reaction [Si(OH)4] + C2H5NO2 ⇌ [Si(C2H4NO2)(OH)3] + H2O in aqueous solution, ligand, in any protonation state: glycinate; r²SCAN-D4/SMD//B3LYP-D4 with 12 explicit outer waters (remark: not checked against measurements, and ωB97M-V/SMD's mean absolute error on binding constants is 1.8 log units); log Keq at 25 °C -9.6
aqueous equilibrium [WO3(OH)]⁻ + C3H4O4 ⇌ [WO2(C3H2O4)(OH)(H2O)]⁻, ligand, in any protonation state: malonate; r²SCAN-D4/SMD//B3LYP-D4 with no outer waters (remark: not checked against measurements, and ωB97M-V/SMD's mean absolute error on binding constants is 8.1 log units); log Keq at 25 °C 5.1
aqueous ligand substitution [Ge(OH)5]⁻ + H2O2 → [Ge(HO2)(OH)4]⁻ + H2O, ligand, in any protonation state: peroxide; r²SCAN-D4/SMD//B3LYP-D4 with no outer waters (remark: not checked against measurements, and ωB97M-V/SMD's mean absolute error on binding constants is 8.1 log units); log Keq at 25 °C 2.4
the aqueous equilibrium [SiO(OH)3]⁻ + C4H6O6 ⇌ [Si(C4H4O6)(OH)3]⁻ + H2O, ligand, in any protonation state: L-tartrate; LC-ωPBE-D3(BJ)/SMD//B3LYP-D4 with no outer waters (remark: not checked against measurements, and ωB97M-V/SMD's mean absolute error on binding constants is 8.1 log units); log Keq at 25 °C 11.5